First-principles data

compound	symmetry	method	average nearest-neighbor distance at the 3-coordinate B site [angstrom]
Al3BN4	C2/m	DFT-PBEsol	1.575